Q: What does r²SCAN give for AlRu2MoN4 (P3m1)?
A: The DOS within ~0.2 eV of E_F is 0.428 states/eV per atom.